Computed values

C vacancy with 3 N in place of 3 Si beside it near the interface of SiO2 on the polar faces of 4H-SiC, depth 3.8 Å in the 4H-SiC, SiO2 on Si-face (0001), interface 1 by TASK (remark: one site in one model; shallow levels aren't counted; the defect moves or rebonds away from this site; includes a wider rearrangement of the stack; probably a metastable form; a broken-symmetry spin state) → q(E_F = E_VBM), 4H-SiC 3 e, q at E_F = E_CBM (4H-SiC) -3 e